With DFT (PBEsol), we obtain for the band of the Ge-B stretch of BH2 bonded to Ge and Si (mixed with the twist of BH2 bonded to Ge and Si; one mode per cell) at the reacting site after the step BH3(g) + H* → BH2* + H2(g) (at a surface Ge atom next to Si) on H:Si(001)-2×1 (in-plane cell area of 2.4 nm²) (remark: not checked against measurements; the product may have lower forms) an infrared intensity per cell for polarization perpendicular to the surface of 0.4 km/mol. With ωB97M-V//ωB97X-D3(BJ), we obtain for gaseous Mn(CF3)(CO)5 (name: pentacarbonyl(trifluoromethyl)manganese) an energy change on structural relaxation of the cation after vertical ionization of -0.52 eV. Calculations on Cl_i in a-In-Ga-Zn-O (In:Ga:Zn = 3:1:1) (charge -1, as a chloride ion, with Cl bonded to Ga at 2.47 Å, In at 2.68 Å, In at 2.92 Å) with DFT (r2SCAN) (remark: a learned potential made the glass) yield a harmonic wavenumber of the highest localised defect vibration (host immobilised) of 234 1/cm and a Bader effective charge of that Cl of -0.68 e. Calculations on an Al atom (bonded to 1 H at 1.60 Å and 3 O at 1.72 to 1.80 Å; bonded to the added H; 4.3 Å into the amorphous Al2O3 from the interface at the Ga face (0001) of Al0.25Ga0.75N) at interstitial H (charge -1; 3.4 Å into the amorphous Al2O3 from the interface at the Ga face (0001) of Al0.25Ga0.75N) in a stack of Al₂O₃ on (0001) Al₀.₂₅Ga₀.₇₅N with r2SCAN ΔSCF on HSE06 geometries (remark: atoms' shifts narrowly missed their lab check; one small model of the interface; the glass has partly ordered; the frozen core made Al's shifts 12% off in test molecules) yield a ΔBE (Al 2p, same atom, with defect minus without) of -0.60 eV. With hybrid DFT (HSE06), we obtain for a complex of hafnium-site calcium and oxygen-site sulfur (CaHf–SO) in baddeleyite-type HfO₂ (charge +1, spin 1/2, on the O site with 3 Hf at a mean 2.08 Å, about C1 symmetry, nucleus: Ca with 6 O at 2.15 to 2.42 Å and 1 S at 2.68 Å, part of the defect, 2.68 Å from the atom with the most spin) (remark: this charge is never the stable one; the isotropic part lacks core polarization) an isotropic ⁴³Ca hyperfine coupling a of -0.27 MHz and an anisotropic ⁴³Ca hyperfine constant b (A∥ = a + 2b) of -0.96 MHz. Calculations on an O atom (bonded to 2 In and 1 Ga; 3.29 Å from the defect) at an O vacancy holding one H (charge -1; as H on metal; the missing O was bonded to 2 In and 2 Ga; nearest metals In at 1.6 Å, In at 2.1 Å, Ga at 2.2 Å, Ga at 2.3 Å and Zn at 3.4 Å) in amorphous indium gallium zinc oxide with an atomic ratio of In:Ga:Zn = 2:3:1 with DFT (r2SCAN) (remark: such values missed their lab check; a learned potential made the glass; metals trap two of the electrons, and in HSE06 such forms are almost never as stable as charge +1) yield a C_Q(¹⁷O) of 3.95 MHz and a quadrupolar asymmetry of 0.42. Calculations on interstitial Ir in 4H-SiC (space group P63mc) (4H polytype, charge +2, spin 1/2, about Cs symmetry, nucleus: C with 4 Si at 1.86 to 2.04 Å and 1 Ir at 2.22 Å, 2.22 Å from the atom with the most spin) with r2SCAN on HSE06 geometries (remark: this charge is never the stable one; sensitive to the k-mesh) yield a ∫(ρ↑ − ρ↓) dV over the atom's Voronoi cell of 0.062 electrons. Calculations on an In atom (bonded to 6 O; 3.89 Å from the defect) at an O vacancy with one H 2.0 Å away (charge -1; as H on metal; the missing O was bonded to 1 In and 3 Zn; the metals nearest to the vacant site are In at 1.6 Å, Zn at 1.9 Å, Zn at 2.1 Å, Zn at 2.6 Å and Zn at 3.3 Å) in amorphous oxide of In and Zn in the atomic ratio 1:1 with LAK on r2SCAN geometries (remark: such values missed their lab check, which had only other elements; a learned potential made the glass; it may ionize in a larger cell; metals trap two of the electrons, and in HSE06 such forms are almost never as stable as charge +1) yield a C_Q (e²qQ/h) of ¹¹⁵In of 88 MHz. With r2SCAN+rVV10, we obtain for a PtSSe (Se-Pt-S from the bottom) on SnS₂ bilayer in AbC AbC stacking (registry given bottom first, anions in caps, strained to a shared lattice constant a) (remark: not checked against measurements) an interlayer distance between facing atomic planes of 3.090 Å, a potential step (top vacuum minus bottom vacuum) of -808.5 mV, an interlayer shear mode of rigid layers of 16.7 1/cm, an interlayer breathing frequency ω_LB in the rigid-layer model of 26.9 1/cm and a net number of electrons transferred per unit area from the lower layer to the upper layer of 1.38 ×10¹² cm⁻². With RPBE ΔSCF on r2SCAN+rVV10 geometries, we obtain for a C atom (bonded to 3 H and Al) of intact adsorbed AlMeCl2 on bare TiN(100) (coverage 0.86 per nm²) (remark: its lab check passed, but had no case like this) an E_B(C 1s) (E_F = 0, calibrated to one experimental line) of 284.53 eV. Calculations on layered hexagonal (held flat) ZnO with Ca on 25% of the cation sites (clamped to the wurtzite phase's (0001) plane at +2% biaxial strain, one quasi-random Zn36Ca12O48 cell) with r2SCAN+rVV10 yield a V per cation of 24.11 Å3, a c/a ratio of 1.370 and a mean in-plane stress (tensile positive) of -7.2 GPa. With LAK on r2SCAN geometries, we obtain for ZnSe (F-43m) at a substitutional N doping level of 6.9×10²⁰ cm⁻³ (Se-site dopant fraction x = 3.12%) (periodic charge-neutral doping, pristine r2SCAN lattice constants, SOC not included) (remark: not checked against measurements) an E_VBM − E_F (pristine host, rigid bands, equal hole concentration) of 0.141 eV and a rigid-band density of states at the Fermi level of the undoped host at the same hole concentration of 7.4e+21 per eV per cm³. Calculations on a complex of aluminum-site silicon and aluminum-site zirconium (SiAl–ZrAl) in α-Al₂O₃ (charge -1, spin 1/2, about C1 symmetry, nucleus: Zr with 6 O at 2.10 to 2.23 Å, part of the defect and with the most spin) with hybrid DFT (HSE06) (remark: hardly checked against measurements for such a metal; this charge is never the stable one; the orbital term is left out, and may be large; the isotropic part lacks core polarization) yield an anisotropic component (A∥ − A_iso)/2 of the ⁹¹Zr hyperfine tensor of -20.4 MHz. With G0W0@ωB97X-D3(BJ)//ωB97X-D3(BJ), we obtain for gaseous Sb4 (name: tetraantimony) an E_B of occupied level 1 (numbered from the HOMO, degenerate levels grouped) of 8.0 eV. Calculations on gaseous CdMe2 (name: dimethylcadmium) with binary-encounter-Bethe (BEB) theory on Hartree-Fock orbitals with an ωB97M-V threshold (remark: this method missed its lab check; its ionization threshold is unsure) yield a peak total electron-impact ionisation cross-section of 10.5 Å². With DFT (r2SCAN), we obtain for an In atom (bonded to 5 O; 3.59 Å from the defect) at an O vacancy (charge +2; the missing O was bonded to 2 In and 1 Zn; nearest metals Zn at 2.2 Å, In at 2.3 Å, In at 2.9 Å, Ga at 3.0 Å and In at 3.6 Å) in amorphous indium gallium zinc oxide with an atomic ratio of In:Ga:Zn = 10:1:1 (remark: such values missed their lab check, which had only other elements; a learned potential made the glass) a C_Q (e²qQ/h) of ¹¹⁵In of -156 MHz and a quadrupolar asymmetry of 0.38. Calculations on a complex of silicon-site boron and copper at an interstitial site (B_Si–Cuᵢ) in alpha-quartz SiO₂ (spin magnetic moments of 0 and 1 μB in charge states 0 and -1, respectively) with DD-r2SCAN (remark: one charge is never the lowest (negative U); from an extrapolated curve; such values missed their lab check) yield a structural relaxation energy of the q = -1 state from the atomic positions of the q = 0 state of 2.41 eV and a S (q = -1, from the q = 0 geometry) of 65. Calculations on one triplet O2 molecule in glassy Zr₂Al₂O₇ (lowest-energy solute site in one amorphous cell, centred 2.56 Å from the nearest atom of the solute-free host, minimum solute–host separation r(O–Al) = 2.24 Å) with rev-vdW-DF2 on r2SCAN+rVV10 geometries (remark: not checked against measurements; a learned potential made the glass; the search can miss sites where the gas takes an electron or reacts) yield a solution energy (relative to the free gas, negative if bound) of 0.88 eV. Calculations on Mn on C's site in C (space group Fd-3m) (net spin 2 μB at charge +1 and 1 μB at charge 0) with HISS (remark: such values missed their lab check) yield an E_em for electron capture at q = +1 (vertical, if radiative) of 4.34 eV, an E_abs for electron photoemission to the conduction band from q = 0 (vertical) of 4.45 eV, a vertical luminescence energy for valence-band hole capture, initial defect charge 0 of 1.57 eV and an optical ionization energy (vertical) for hole detrapping from charge +1 of 1.68 eV. With harmonic transition-state theory on optB88-vdW//rev-vdW-DF2, we obtain for SiI₃CH₃* dissociation into CH₃* + SiI₃* on the silicon-terminated (210) surface of HfSi (b < c < a setting) (remark: the same calculation in rev-vdW-DF2 missed its lab check on barriers; it probably has a faster way to split; only an estimate, as no saddle converged) a log10 of the reaction probability per gas-surface collision at 300 °C of 0.0. Calculations on an added O atom (bonded to 6 Ti at 2.15 to 2.27 Å; 4.2 Å into the electrode from the electrode's outer plane) at O on N's site (4.2 Å into the electrode from the electrode's outer plane) in a stack of amorphous SiO₂ layer between (001)-oriented TiN electrodes with an additional 1.7 oxygen atoms per square nanometre with DFT (r2SCAN) (remark: one small model of the interface) yield a ground-state Bader charge of O of -1.46 e. Calculations on C (interstitial) at the CoSi₂(111)∥Ru(0001) coincidence interface (CoSi₂ termination: Si) (one solute per 0.86 nm² of interface, lattice-matched at 7:13 surface cells with a 5.2° twist, mismatch strain of 2% and 2% taken up by Ru) with DFT (PBEsol) (remark: the same calculation in r2SCAN missed its lab check; an idealized interface, with no sites tried inside the Ru; it's nearly two separate defects in one place; the conductor would break within itself first) yield a change in ideal work of separation per segregant atom, Rice-Wang thermodynamic model, segregant on the CoSi₂ fracture surface (negative if embrittling) of 1.03 eV. With HSE06 on r2SCAN geometries, we obtain for an O atom (bonded to 1 In, 1 Ga and 1 Zn; to 1 In, 2 Ga and 1 Zn without the defect; 3.73 Å from the defect) at an O vacancy holding two H (charge 0; as two H on metals; the missing O was bonded to 2 Ga and 1 Zn; nearest metals Ga at 1.8 Å, Ga at 2.4 Å, Zn at 2.6 Å, Ga at 3.0 Å and Ga at 3.6 Å) in amorphous In-Ga-Zn oxide (In:Ga:Zn = 1:4:1) (remark: such values missed their lab check; a learned potential made the glass; includes a lasting rearrangement of the glass) a C_Q(¹⁷O) of 3.74 MHz. Calculations on gaseous AlCl(NEtMe) (name: chloro(ethylmethylamido)aluminium) with G0W0@ωB97X-D3(BJ)//ωB97X-D3(BJ) (remark: not checked against measurements) yield an E_B of occupied level 1 (numbered from the HOMO, degenerate levels grouped) of 8.2 eV, an E_B of occupied level 2 (numbered from the HOMO, degenerate levels grouped) of 8.9 eV, an E_B of occupied level 3 (numbered from the HOMO, degenerate levels grouped) of 11.7 eV, an E_B of occupied level 4 (numbered from the HOMO, degenerate levels grouped) of 11.8 eV, an E_B of occupied level 5 (numbered from the HOMO, degenerate levels grouped) of 12.1 eV and an E_B of occupied level 6 (numbered from the HOMO, degenerate levels grouped) of 12.3 eV. Calculations on an In atom (neighbours O at 2.11, 2.11, 2.12, 2.21 and 2.24 Å; nearest metal Ga at 2.97 Å; 4.84 Å from the defect) at an O vacancy with one H 3.3 Å away (charge 0; as H on metal; the missing O was bonded to 1 In, 1 Ga and 1 Zn; the metals nearest to the vacant site are In at 1.7 Å, Zn at 2.1 Å, In at 2.2 Å, Ga at 3.4 Å and In at 3.5 Å) in amorphous indium gallium zinc oxide with an atomic ratio of In:Ga:Zn = 2:1:2 with DFT (r2SCAN) (remark: a learned potential made the glass; this form is never the stable one in HSE06) yield a local s spin magnetization inside the PAW sphere of 0.002 electrons, a p contribution to the atom's net spin in its projector augmented-wave (PAW) sphere of 0.001 electrons and an on-site d spin population (PAW sphere) of 0.001 electrons. Calculations on a surface In atom (bonded to 5 O, and to F of the adsorbate; 1.7 Å below the adsorbate-free surface's top heavy atom) beside reacted HF (split into F (on In) and H (on O)) on hydroxylated cubic bixbyite In₂O₃(111) (3.4 bridging OH/nm²) (at a coverage of 0.56/nm²) with r2SCAN on r2SCAN+rVV10 geometries (remark: other products may be lower) yield a ground-state Bader charge of In of 1.96 e and a Bader charge on In in the core-hole state, including the charge of the hole of 2.41 e. With harmonic transition-state theory on RPBE//rev-vdW-DF2, we obtain for dissociation of adsorbed AlH₂Cl into AlHCl* and H* on Al-terminated ZrAl₃(110) (D0₂₃ structure) a 200 °C forward rate constant, log10(k/s⁻¹) of 10.1, a 300 °C forward rate constant, log10(k/s⁻¹) of 10.7, a 400 °C forward rate constant, log10(k/s⁻¹) of 11.2, a log₁₀(k_−1/s⁻¹), reverse step, per site with θ = 1 for each reacting adsorbate, T = 300 °C of 11.7 and a log10 of the reaction probability per gas-surface collision at 300 °C of 0.0. With r2SCAN+rVV10, we obtain for the reaction OH* + EtOH → OEt* + H2O (surface group's replacement) on amorphous InGaZnO4 with 6.9 OH per nm² (1.16 nm² cell) (remark: not checked against measurements; one patch of a glass that a learned potential made; the barrier may be largely the molecule's release from another site) a barrier height ΔE‡ referenced to the adsorbed reactant state of 0.70 eV, a ΔE_TS (vs. separated reactants) of -0.48 eV, a backward activation energy from the adsorbed product complex of 0.37 eV and an overall ΔE‡ including the desorption step (greatest rise from any state to any that follows it) of 1.19 eV. Calculations on aluminum-site carbon (CAl) in wurtzite AlN (space group #186) (total spin moment of 1 μB in the -2 charge state and 0 μB in the -3 charge state, with a metastable structure in the -3 charge state) with DD-r2SCAN (remark: it has rearranged away from the named sites; one charge is never the lowest (negative U); such values missed their lab check) yield an E_abs for electron photoemission to the conduction band from q = -3 (vertical) of 2.28 eV and a vertical luminescence energy for valence-band hole capture, initial defect charge -3 of 4.37 eV. With optB88-vdW//rev-vdW-DF2, we obtain for the elementary step C₂H₄_ad → 2 CH₂_ad on Al-terminated Ni₂Al₃(10-11) (remark: the same calculation in rev-vdW-DF2 missed its lab check) an activation energy from the adsorbed reactant of 1.69 eV and an apparent activation barrier, referenced to the gas-phase reactant of -0.01 eV. With DFT (PBEsol), we obtain for the band of the in-plane vibration of H bonded to three Rh (the lower in wavenumber of 2 such; one mode per cell) at the reacting site before the step Et* + H* → C2H6 (earlier: C2H6 dissociates at a bond to H) on bare Rh(111) (1.0 nm² cell) (remark: such values missed their lab check in r2SCAN+rVV10) a harmonic frequency ω of 781 1/cm. With rev-vdW-DF2, we obtain for *CHCH₂NH₂ → *CCH₂NH₂ + *H on the Co/Si-terminated CoSi₂(110) facet (remark: this method missed its lab check; a much lower path may exist) an activation energy from the adsorbed reactant of 1.45 eV.